Crystal	System	Functional	Remark	Result
gas-phase dissociation Zr(NMe2)2 → Zr(NMe2) + NMe2	-	PBE0-D3(BJ)//ωB97X-D3(BJ)	not checked against measurements; a ground state's spin is unsure	energy required to break the bond at T = 0 K 3.86 eV
polar orthorhombic (Pca2_1) HfO2, Al on 6.25% of cation sites, Ti on 3.12% of cation sites, compensating O vacancies on 1.56% of O sites	stress-free, one quasi-random Hf29Al2TiO63 cell, uniform polarization reversal through the tetragonal structure	HSE06 on r²SCAN+rVV10 geometries	the tetragonal structure is distorted	computed E_gap (at the transition state) 4.80 eV
amorphous oxide of In and Ga in the atomic ratio 1:2	O atom (bonded to 1 In and 2 Ga; 3.19 Å from the defect) at an O vacancy (charge +2; the missing O was bonded to 1 In and 2 Ga; nearest metals Ga at 2.1 Å, In at 2.1 Å, Ga at 2.2 Å, Ga at 2.6 Å and Ga at 3.4 Å)	LAK on r²SCAN geometries	such values missed their lab check; a learned potential made the glass; includes a lasting rearrangement of the glass	¹⁷O quadrupolar coupling constant C_Q 4.00 MHz
formation of [Co(NH3)2(H2O)4]³⁺ from [Co(NH3)(H2O)5]³⁺ and NH3 in water with loss of H2O	-	ωB97M-V/C-PCM//B3LYP-D4 with no outer waters	the same calculation in ωB97M-V/SMD missed its lab check	log10 of the stability constant at 25 °C 12.4
gas-phase dissociative ionization e⁻ + SiCl2(PMe3) → SiCl2⁺ + PMe3 + 2 e⁻	-	B2GP-PLYP-D3(BJ)//ωB97X-D3(BJ)	not checked against measurements	Eth (thermochemical, 0 K) 10.68 eV
SiH3(NMe2) adsorbed on amorphous SiO2 with 4.1 Si-CH3 per nm²	coverage 0.69 per nm², intact	r²SCAN+rVV10	one small patch, and a learned potential made the glass	slab deformation energy 0.01 eV; adsorbate contribution to the deformation energy 0.01 eV; ΔE_int of the deformed adsorbate and slab -0.52 eV; nonlocal correlation contribution to the adsorption energy (dispersion) -0.33 eV
gas-phase dissociative ionization e⁻ + Ti(OtBu)2 → Ti(OtBu)⁺ (rearranged) + OtBu + 2 e⁻	-	B2GP-PLYP-D3(BJ)//ωB97X-D3(BJ)	not checked against measurements	Eth (thermochemical, 0 K) 11.29 eV
HNEtMe adsorbed on hydroxylated monoclinic ZrO2(-111), with 4.5 bridging OH per nm²	coverage 0.75 per nm², intact	r²SCAN+rVV10	-	slab deformation energy 0.18 eV; adsorbate contribution to the deformation energy 0.09 eV; ΔE_int of the deformed adsorbate and slab -1.63 eV; nonlocal correlation contribution to the adsorption energy (dispersion) -0.38 eV
wurtzite ZnO	S on the O site adjacent to an O vacancy (SO–VO), charge +2	r²SCAN	-	Bader charge of one Zn atom 1.7 Å from the defect center 1.11 e; Bader charge of one Zn atom 2.4 Å from the defect center 1.21 e; Bader charge of one Zn atom 2.8 Å from the defect center 1.21 e; Bader charge of one Zn atom 2.9 Å from the defect center 1.21 e; Bader charge of one O atom 2.9 Å from the defect center -1.26 e; mean QTAIM charge q(Zn) of 2 atoms 3.4 Å from the centre of the defect 1.20 e
H-terminated Si0.75Ge0.25(001)-(2×1) apart from the reaction site	reaction SiHCl3(g) → SiHCl2* + Cl* (dissociative adsorption) at the two atoms of one dimer (bare Si and bare Si), 2.41 nm² cell	HSE06-D3(BJ)//r²SCAN+rVV10	not checked against measurements; one random arrangement of the alloy	reactant adsorption energy (negative if bound) -0.51 eV; E(product) − E(separated reactants) -2.66 eV
gas-phase reaction SiCl(NH2)3 → SiCl(NH2)2 + NH2	-	ωB97M-V//PBE0-D3(BJ)	not checked against measurements	DH_298 (bond dissociation enthalpy) 474.7 kJ/mol; reaction free energy at 298 K and 1 bar 423 kJ/mol; reaction free energy at 500 K and 1 bar 387 kJ/mol; reaction free energy at 700 K and 1 bar 353 kJ/mol
bare Ru(0001)	reaction HfCl4 → HfCl3* + Cl* at a full inhibitor layer of ethanethiol (bound by EtSH → C2H5S* + ½ H2; 6.3 per nm²), 1.57 nm² cell, gas at 10 Pa	transition-state theory on optB88-vdW//r²SCAN+rVV10	not checked against measurements; a higher saddle may lie on the way; from a constrained structure, not a true saddle; the inhibitors move aside, over an unknown barrier; with estimated vibrations	common logarithm of the forward reaction rate coefficient (per second, from the adsorbed state) at 250 °C -18.3